Calculations on a (100)-oriented orthorhombic Pd1 S1 Se1 surface (Pca21) (5.8 Å film) with PBEsol yield an E_vac − E_VBM of 5.40 eV. With PBE+D3(BJ), we obtain for a two-dimensional crystal of Sb2 Se3 an E_vac − E_VBM of 5.33 eV.